First-principles data

HfTaCSi in R3m by LAK -> DOS near EF (about ±0.2 eV) 0.587 states/eV per atom, mean Fermi speed 4.453 10⁵ m/s
TaCo in Pm3̄m by PBEsol (remark: not the ground state; doubtful) -> DOS near EF (about ±0.2 eV) 1.094 states/eV per atom
Hf3Nb3C4 in P3m1 by PBEsol -> DOS near EF (about ±0.2 eV) 0.498 states/eV per atom
MnFe₅ in P3̄m1, +1.5% (0001) biaxial strain by r2SCAN -> DOS near EF (about ±0.2 eV) 0.996 states/eV per atom, spin polarization near the Fermi level -20.32 %, maximum site-projected spin moment 2.960 Bohr magnetons
Ga₃PSb₂ in P3m1, keeping the In₃PSb₂ lattice by r2SCAN -> DOS near EF (about ±0.2 eV) 0.061 states/eV per atom
Hg in P6/mmm, +1.6% uniaxial strain along [0001] by r2SCAN+D3(BJ) (remark: doubtful) -> DOS near EF (about ±0.2 eV) 0.155 states/eV per atom
TiTaC₂ in Pmmn, +4.5% shear deformation between [001] and [100] by r2SCAN+rVV10 -> DOS near EF (about ±0.2 eV) 0.285 states/eV per atom, strain energy 17.36 meV atom⁻¹, tangential stress 11.59 GPa
InGaSe2 in P4/mmm, +4.5% biaxial strain in the (001) plane by vdW-DF-cx -> DOS near EF (about ±0.2 eV) 0.408 states/eV per atom, average in-plane stress (tensile positive) 3.542 GPa
PtWS₂Te₂ in P3m1 by PBE -> DOS near EF (about ±0.2 eV) 0.511 states/eV per atom
Ge₅Si₂C₃ in Cm, pressurized to 8 GPa by LAK -> DOS near EF (about ±0.2 eV) 0.208 states/eV per atom
AlAu in R3̄m by PBE -> DOS near EF (about ±0.2 eV) 0.356 states/eV per atom
ZrTiWC in P6̄m2 by PBE -> DOS near EF (about ±0.2 eV) 0.835 states/eV per atom